gallia (Ga2O3) (C2/m), β-gallia-type structure, axes b < c < a, β = 104°, in shear on (001) along [010], other stresses relaxed
functional: GGA-PBEsol
remark: not checked against measurements
engineering shear strain at peak shear stress: 10.5 %

aluminium oxide (Al2O3) (R-3c), corundum-type structure, in shear on (11-20) along [1-100], other stresses relaxed
functional: r²SCAN
remark: not checked against measurements; in r2SCAN an instability sets in before the peak
engineering shear strain at peak shear stress: 17.5 %

titanium disilicide (TiSi2) (Fddd), C54 structure, axes b < a < c, in shear on (001) along [110], other stresses relaxed
functional: RPBE
remark: not checked against measurements
engineering shear strain at peak shear stress: 23.4 %